| formula | case | method | remark | result |
|---|---|---|---|---|
| bare Ru(0001) | reaction Ru(PhEt)(Et-chd) → Ru(PhEt)* + Et-chd* (Ru(PhEt)(Et-chd) = (1-ethyl-1,4-cyclohexadiene)(ethylbenzene)ruthenium) at a full inhibitor layer of (dimethylamino)trimethylsilane (bound by SiMe3(NMe2) → SiC5H14N* + ½ H2; 1.9 per nm²), less one molecule per cell,, 1.57 nm² cell | optB88-vdW//r²SCAN+rVV10 | not checked against measurements; from a constrained structure, not a true saddle; the inhibitors move aside, over an unknown barrier | energy of the transition state with respect to the separated reactants -0.61 eV; activation barrier relative to the adsorbed state 0.60 eV; shift of the transition-state energy by the inhibitor, inhibited less uninhibited surface, each at its best site 1.20 eV |
| amorphous SiO$_2$ surface bearing 4.1 OH groups per nm² | reaction [C4H7O2]* + Hf(NMe2)4 → NMe2* + [C4H7O2]Hf(NMe2)3 (Hf(NMe2)4 = tetrakis(dimethylamido)hafnium) at a full inhibitor layer of butanoic acid (bound by nPrCOOH + OH* → C4H7O2* + H2O; 3.4 per nm²), in-plane cell area 1.45 nm² | HSE06-D3(BJ)//r²SCAN+rVV10 | not checked against measurements; an unconfirmed saddle; one patch of a glass that a learned potential made; the slab has a lower form | energy of the transition state with respect to the separated reactants 0.78 eV; activation barrier relative to the adsorbed state 1.62 eV |